Computed values

rev-vdW-DF2 gives the reaction Ru(C6H6)(chd)* → Ru(C6H6)* + chd* on Ru(10-15) precovered with 5.9 CO per nm² (1.69 nm² cell, chd: 1,3-cyclohexadiene) (remark: the barrier may be too high, as the path starts above the reactants' lowest state; DFT didn't follow the whole path) a transition-state Ru–C bond length for the bond being broken of 2.16 Å, a TS imaginary mode frequency with a frozen slab (absolute value) of 96 cm^-1, a net adsorbate charge at the transition state from Bader analysis of -0.19 e and a ZPE correction to the forward barrier of -0.07 eV.